Calculated properties

Q: What does HISS give for the As_O defect in corundum (Al₂O₃) (spin-polarized, total moment 1 μB at charge state +4 and 0 μB at charge state +3) (remark: it has rearranged away from the named sites; an unsure charge correction; such barriers missed their lab check, and real ones can be far lower)?
A: The non-radiative electron-capture barrier by Marcus theory, starting from charge state +4 is 2.41 eV, the classical hole trapping barrier from configuration-coordinate potential energy curves, defect charge +3 before capture is 0.80 eV and the Marcus barrier height for hole trapping at the defect with charge +3 is 0.53 eV.

Q: What does HISS give for the (Si_Hf + Si_Hf) complex in monoclinic HfO₂ (space group P2₁/c) (net magnetization 0 μB (q = -2), 1 μB (q = -3), metastable geometry for q = -2) (remark: a lower electronic state was found; one charge is never the lowest (negative U); the pair isn't bound at some charges; other motions may carry the capture; one vibration describes it poorly; the host also self-traps holes; from an extrapolated curve; such barriers missed their lab check, and real ones can be far lower)?
A: The Marcus barrier height for hole trapping at the defect with charge -3 is 0.90 eV.

Q: What does r²SCAN give for Au on Si's site next to interstitial Na in diamond cubic Si (space group Fd-3m) (net spin 0 μB at charge 0 and 1 μB at charge -1, in a metastable form at charge 0) (remark: the spin is unsure; a lower electronic state was found; other motions may carry the capture; the carrier changes its orbital on the way; such barriers missed their lab check, and real ones can be far lower)?
A: The Marcus barrier height for hole trapping at the defect with charge -1 is 0.56 eV.

Q: What does DD-r²SCAN give for the Hf_Al defect in wurtzite AlN (spin-polarized, total moment 0 μB at charge state +1 and 1 μB at charge state 0) (remark: such barriers missed their lab check, and real ones can be far lower)?
A: The non-radiative electron-capture barrier by Marcus theory, starting from charge state +1 is 0.01 eV.

Q: What does HISS give for the (Hf_Si + F_O) complex in alpha-quartz SiO₂ (space group P3₂21) (net magnetization 1 μB (q = 0), 0 μB (q = -1), metastable geometry for q = 0) (remark: one charge is never the lowest (negative U); it has rearranged away from the named sites; one vibration describes it poorly; other motions may carry the capture; such barriers missed their lab check, and real ones can be far lower)?
A: The Marcus barrier height for hole trapping at the defect with charge -1 is 0.53 eV.

Task: estimate the HSE result for the Nᵢ defect in HfZrO₄ (space group Pc) (spin-polarized, total moment 0 μB at charge state -1 and 1 μB at charge state -2) (remark: one charge is never the lowest (negative U); the carrier changes its orbital on the way; from an extrapolated curve; such barriers missed their lab check, and real ones can be far lower).
Answer: non-radiative electron-capture barrier by Marcus theory, starting from charge state -1 0.23 eV